Simulation summary

Formula	Space group	Case	Functional	Remark	Calculated band gap [eV]
Sr₂GeO₄	P2₁/m	-	RS-DDH	-	6.74
InSc₂N₃	P3̄m1	biaxially strained by -2.4% in the (0001) plane	HSE06	-	1.91
Cd3Nd	Fm-3m	-	HSE12	not the ground state	0.00
Ge2BiInSe5	Cm	-	r²SCAN	-	0.54
SbS₂	C2/m	-	HSE06+D3(BJ)	-	1.08
In2Ga3P4Sb	Cm	-	HSE06	-	1.27
Ga₂Ca₃Sb₄	C2/c	-	PBEsol	-	0.00
Zr₂CaSrO₆	Imm2	lattice fixed to that of SrCaTi₂O₆	HSE03+SOC	-	5.38